Calculated properties

formula	symmetry	case	method	remark	result
Re2CoZn	P4mm	-	HSEsol	-	total magnetic moment per atom 0.49 μ_B/atom
Mo1 Nb1 Ta1	I4/mmm	-	PBEsol	-	DOS near E_F (about ±0.4 eV) 0.919 states/eV per atom; G_VRH 72.97 GPa; modulus of elasticity (Hill average) 197.1 GPa; highest zone-center phonon frequency of the computed cell 246.3 cm-1; alloy formation enthalpy from the P4/mmm parent compounds TaMo2 and TaNb2 11.21 meV per atom; Poisson's ratio (Voigt–Reuss–Hill average) 0.351
Ge1 Si4 Sn5	Imm2	-	PET-MAD-S 1.6 (machine-learned potential)	-	bulk elastic modulus 57 GPa
C2 Ta1 W1	P-3m1	on the lattice of TiTaC2	r2SCAN+rVV10	-	DOS near E_F (about ±0.4 eV) 0.388 states/eV per atom
Y2Sc3AgSe8	R3m	-	r2SCAN	-	ΔE_f -1.81 eV/atom
Fe2 Ga2 S5	P-3m1	+1.2% uniaxial strain along [11-20]	PBEsol+SOC	not the ground state	DOS near E_F (about ±0.2 eV) 0.814 states/eV per atom; highest spin moment of any atom 3.252 Bohr magnetons; maximum absolute local orbital moment 0.111 Bohr magnetons
Al1 As3 In5 P3	P3m1	-	LDA	-	theoretical energy gap 0.21 eV
NbW2MoSi8	Cmmm	-	PET-OMat-S (machine-learned potential)	without LO-TO splitting	ω_max(Γ) 419 cm-1
Ag2 Ba1 Ga1 Sn1	Imm2	-	PBEsol	-	ΔE_f -0.38 eV/atom
Cu1 La1 Pd1 Zn1	R3m	-2.4% biaxial strain in the (11-20) plane	r2SCAN	-	lowest optical-branch frequency at the BZ center (negative for an imaginary mode) 81.13 cm-1
Al4 C4 Si1	P6_3mc	+1.5% uniaxial strain along [11-20]	PBEsol	-	strain energy 2.417 meV per atom; uniaxial stress (+ tensile, − compressive) 4.560 GPa
LaRh	P21/m	-	r2SCAN+SOC	-	atomic volume 23.6 Å^3/atom
Cl3 F1 Pd1	Cm	-	r2SCAN	-	mean nearest-neighbour distance of F 1.966 Å; mean nearest-neighbour distance of Cl 2.301 Å
Ca1 F2 S1 Sr1	I4mm	1 + 1 superlattice	r2SCAN	-	conduction-band effective mass 0.77 m_0
PtSnS	Pca21	-	AM05	-	atomic volume 19.2 Å^3/atom
Al1 Mn1 Os1	P4/nmm	+1% uniaxial strain along [100]	PBEsol+DMFT	-	largest persistent d-electron local moment in the paramagnet 0.536 Bohr magnetons; largest unscreened (instantaneous) d-shell local moment 2.045 Bohr magnetons; effective mass enhancement 1.376
Pb1 S2 Zn1	Pmn2_1	-	r2SCAN+rVV10	-	d_max from S to its first coordination shell 3.168 Å
Al2 In3 P2 Sb3	R3m	+3% uniaxial strain along [1-100], other dimensions held	PET-OMat-S (machine-learned potential)	-	strain energy 5.669 meV per atom; uniaxial stress (+ tensile, − compressive) 2.007 GPa
Cd2 P3 Sb1 Sn2	C2	+4.5% biaxial strain in the (010) plane	PBEsol	without LO-TO splitting	ω_max(Γ) 300 cm-1
Ba1 O8 P2 Si1	C2/m	-3% uniaxial strain along [010]	PBEsol	-	static dielectric constant ε_0 8.4
C1 Ge4 Si1 Sn2	Fmm2	+0.8% uniaxial strain along [001]	PBEsol	-	lowest optical-branch frequency at the BZ center (negative for an imaginary mode) 69.73 cm-1
H6 Li1 Na2 Rh1	P-3m1	-	PBEsol+DMFT	-	largest persistent d-electron local moment in the paramagnet 0.028 Bohr magnetons; largest unscreened (instantaneous) d-shell local moment 1.040 Bohr magnetons
In1 Mg1 S4 Sn1 Tl1	I222	-	HSE06	doubtful: the cell and its end members may not have kept one structure	alloy formation enthalpy from the I-42m parent compounds MgTl2SnS4 and MgIn2SnS4 1.308 meV per atom
C2 Ge1 Si7	Imm2	-	MS2	-	DOS near E_F (about ±0.2 eV) 0.037 states/eV per atom